Calculated properties

Crystal & Symmetry & Case & Functional & Theoretical HOMO-LUMO gap [eV] \\
\hline
Cd$_8$S$_7$Se & R3m, #160 & neutral hydrogen interstitial defect ($\mathrm{H_{i}}$), 48 atoms per supercell & DFT-HSE06 & 0.000 \\